Simulation summary

Q: What does PBEsol on HSE06 geometries give for the fluorine interstitial complexed with fluorine substituting for oxygen in baddeleyite (ZrO2) (charge +1, spin 1/2, on the O site with 3 Zr at a mean 2.09 Å, about C1 symmetry, nucleus: Zr with 7 O at 2.05 to 2.27 Å, 3.53 Å from the atom with the most spin) (remark: the isotropic part lacks core polarization)?
A: The b(⁹¹Zr) (axial hf coupling, A∥ = a + 2b) is -0.07 MHz.